First-principles data

Na3La2Th (P-3m1) was studied in BEEF-vdW, where its mass density equals 4.43 g/cm^3 and its electronic density of states at the Fermi level N(EF) equals 0.96 per eV per atom. Within DFT-PBE, rock-salt TaC (Fm-3m) is found to have a formation energy of -0.59 eV atom⁻¹. In the lab, it shows a formation enthalpy of -35 kcal/mol (298 K).